Calculated properties

We ran HSE06 hybrid DFT on rhombohedral ZnHfO₃ in R3̄c and found that its formation energy is -2.72 eV/atom.
We ran r2SCAN+D4 on monoclinic Te₆S₃O₂₀ in Pm and found that its density is 4.59 g/cm³ and its energy above competing phases is 32 meV/atom.
When the tetragonal BaScHf₂N₄ (001) surface in P4/nmm is calculated with r2SCAN meta-GGA, the work function is 2.53 eV.
When the (91-1) surface of AgAu2In3O6 in C2/m is calculated with r2SCAN+rVV10, the surface energy is 1.19 J/m2.